Ge2C (space group Cmmm) | DFT-r2SCAN | magnetic moment 0.00 μB/atom